{"compound": "Nb₃InBi", "space_group": "P4/nmm, no. 129", "method": "r2SCAN+rVV10", "cell volume per atom [Å³ per atom]": 21}